Crystal  Symmetry  Case  Method  Remark  Formation energy [eV]
ScSnO2  R-3m  neutral Sn interstitial, 28-atom cell, from the pure elements  hybrid DFT (HSE06)  doubtful: it includes the strain energy of another functional's geometry  3.70
monoclinic CoC₄N₂H₈O₄  C2/m, #12  neutral V_C defect (3-fold site), 38-atom supercell, referenced to the pure elements  rVV10  -  4.89
tetragonal Co₃Ru₃Ta₂  P4mm, #99  neutral Ru_Co defect (next to 4 Co, 4 Ru and 4 Ta), 32-atom supercell, referenced to the pure elements  DFT (PBEsol)  -  0.16
rhombohedral RhKTe₂  R-3m, #166  neutral Te_Rh defect, 28-atom supercell, referenced to the pure elements  SCAN  doubtful: it includes the strain energy of another functional's geometry  2.23
Zr6AgIn  Pm-3  neutral Ag vacancy, 32-atom cell, from the pure elements  PET-OMat-S (machine-learned potential)  -  2.55
tetragonal Zn₂MgSSe₂  I-4m2, #119  neutral V_S defect, 54-atom supercell, referenced to the pure elements  DFT (PBEsol)  -  3.82
monoclinic ordered In₀.₁₂₅Ga₀.₈₇₅P₀.₁₂₅Sb₀.₈₇₅  Cm, #8  neutral V_Sb defect (site 3 of 7), 32-atom supercell, referenced to the pure elements  DFT (r2SCAN)  -  3.00
tetragonal NiRuScSi₂  I-4m2, #119  neutral V_Ni defect, 25-atom supercell, referenced to the pure elements  hybrid DFT (HSE06)  doubtful: it includes the strain energy of another functional's geometry  2.66
tetragonal Ca₃AsClBr₂  P4/mmm, #123  neutral Cl_As defect, 28-atom supercell, referenced to the pure elements  MACE-MPA-0 (machine-learned potential)  -  0.01
orthorhombic ordered InP₀.₂₅As₀.₇₅  Pmn2₁, #31  neutral V_As defect (site 1 of 3), 32-atom supercell, referenced to the pure elements  DFT (PBEsol)  doubtful  2.17
CaY8  I4/mmm  neutral Y vacancy (next to 2 Ca and 10 Y), 27-atom cell, Y-rich  MACE-MPA-0 (machine-learned potential)  -  1.41
Nb2VAu2  I4/mmm  neutral V-on-Au antisite, 25-atom cell, from the pure elements  DFT (PBEsol)  -  1.13